Formula & Case & Theory & Remark & Energy relative to the polar orthorhombic Pca2_1 film [meV per formula unit] \\
\hline
Y/Ta co-doped orthorhombic Pbcn Hf0.5Zr0.5O2 with 6.25% Y and 6.25% Ta on the cation sites & in-plane cell vectors of the polar phase's (001) plane scaled by -2% biaxial strain, own orientation of lowest energy, one special quasi-random Hf14Zr14Y2Ta2O64 cell & r2SCAN+rVV10 & not checked against measurements & 44.6 \\
ZrO2 in the tetragonal P42/nmc structure with La replacing 12.5% of the cations, charge-balanced by vacancies on 3.12% of the O sites & in-plane cell vectors of the polar phase's (111) plane scaled by 0% biaxial strain, own orientation of lowest energy, one special quasi-random Zr28La4O62 cell & PBEsol & the same calculation in r2SCAN+rVV10 missed its lab check; the polar phase is strongly distorted & -28.8 \\
polar Pca2₁ phase of ZrO2 with 12.5 cat.% Gd and compensating vacancies on 3.12% of O sites & in-plane cell vectors of the polar phase's (111) plane scaled by 0% biaxial strain, own orientation of lowest energy, one special quasi-random Zr28Gd4O62 cell & LDA & not checked against measurements; a more distorted form of the stress-free polar phase is lower & 0.0 \\